We ran HSE06 on a K atom occupying a Ca lattice site (KCa) in K2NiF4-type Ca2SiO4 (1 in 10) (remark: doubtful: a missing or small moment may come from starting with too little spin, or none) and found that its theoretical largest gap near E_F is 6.146 eV, its total magnetic moment per cell is 0.000 μB and its maximum spin magnetic moment on a single atom is 0.000 μB. When a neutral Ca vacancy defect (VCa) (13-fold site) in Ca9Bi3N2 (P-3m1) (28-atom cell, from the pure elements) is calculated with MACE-MPA-0 (machine-learned potential), the E_form is 0.6 eV. We ran BEEF-vdW on the (010) facet of La2WN4 (Fddd) (13.3 Å film) and found that its theoretical bandgap is 1.2 eV. We ran PBEsol on the (11-20) facet of BaCuZn2 (R-3m) (8.5 Å film) and found that its γ_surf is 0.8 J/m². We ran PBEsol on the (100) facet of CaZnGa3 (I-4m2) (6.2 Å film) and found that its theoretical bandgap is 0.0 eV. We ran TASK on pyrite-type GeN2 and found that its theoretical largest gap near E_F is 3.433 eV and its theoretical HOMO-LUMO energy gap ΔE_HL is 3.433 eV. We ran PBEsol on a Hf atom occupying a Mn lattice site (HfMn) (next to 4 Co and 4 Mn) in Mn2CoAl (F-43m) (1 in 16) (remark: doubtful) and found that its energy of substitution is 0.2 eV. When a neutral O vacancy defect (VO) (site 5 of 8) in Ti3SiO8 (Cm) (36-atom cell) is calculated with HSE06, the theoretical largest gap near E_F is 2.462 eV and the theoretical HOMO-LUMO energy gap ΔE_HL is 1.965 eV.